{"compound": "In2Se3", "space_group": "No. 167", "method": "r2SCAN+rVV10", "formation energy per atom [eV per atom]": -0.7, "observed": "In2Se3 (hexagonal): formation enthalpy = -0.711 eV/atom"}
{"compound": "BaLu2O4", "space_group": "No. 62", "method": "DFT-HSE06", "formation energy per atom [eV per atom]": -3.4}
{"compound": "Pt6Al3Ge2Si", "space_group": "P21", "method": "DFT-r2SCAN", "formation energy per atom [eV per atom]": -0.8}
{"compound": "GeS", "space_group": "No. 26", "method": "r2SCAN+rVV10", "formation energy per atom [eV per atom]": -0.3, "observed": "GeS (Pnma): formation enthalpy = -69 kJ/mol (298 K)"}
{"compound": "monoclinic Ga2S3", "method": "DFT-r2SCAN", "formation energy per atom [eV per atom]": -0.8, "observed": "formation enthalpy = -122.8 kcal/mol (298 K)"}
{"compound": "TlTaO3", "space_group": "No. 99", "method": "r2SCAN+rVV10", "formation energy per atom [eV per atom]": -2.4}
{"compound": "CsSc6Te8", "space_group": "No. 10", "method": "DFT-r2SCAN", "formation energy per atom [eV per atom]": -1.4}
{"compound": "Al13O20", "space_group": "No. 12", "method": "DFT-r2SCAN", "formation energy per atom [eV per atom]": -3.2}